DFT results

In₂GaP₂As (0 1 0) surface [Imm2, No. 44], slab thickness = 12.3 Å
functional: DFT (PBEsol)
EA: 4.1 eV

Cd₂As₂O₇, (110)-oriented film, slab thickness of about 11 Å
functional: PBEsol+D3(BJ)
EA: 5.3 eV

W₃S₅Te [Cm, No. 8], 2D form, 1L
functional: DFT-LDA
theoretical lowest direct bandgap: 1.790 eV

Li2ZnGeO4 [C2/m]
functional: HSE06@PBE
theoretical lowest direct bandgap: 4.806 eV